First-principles data

When a Ga atom (bonded to 5 O; 3.67 Å from the defect) at interstitial H (charge -1; as H on metal; nearest metals Ga at 1.6 Å, Ga at 2.1 Å, Ga at 2.5 Å, Ga at 3.0 Å and Ga at 3.7 Å) in a-Ga-Zn-O (cation ratio Ga:Zn = 5:1) is calculated with LAK on r2SCAN geometries (remark: such values missed their lab check; a learned potential made the glass; usually not the lowest form at this charge; includes a lasting rearrangement of the glass), the ⁷¹Ga quadrupolar coupling constant C_Q is -27.5 MHz. We ran LAK on r2SCAN geometries on a Ga atom (bonded to 5 O; 3.69 Å from the defect) at interstitial H (charge +1; as a hydroxyl; nearest metals Ga at 2.5 Å, Ga at 2.7 Å, Ga at 2.7 Å, In at 2.7 Å and Ga at 3.3 Å) in amorphous In-Ga oxide (In:Ga = 1:2) (remark: such values missed their lab check; a learned potential made the glass) and found that its ⁷¹Ga quadrupolar coupling constant C_Q is -23.2 MHz.